First-principles data

formula	space group	method	remark	maximum zone-center phonon frequency (no LO-TO splitting) [cm-1]
monoclinic SrSc2O4	P2_1/m	SevenNet-0 (machine-learned potential)	without LO-TO splitting	557
rhombohedral PdPtH6	R-3	r2SCAN	without LO-TO splitting	2065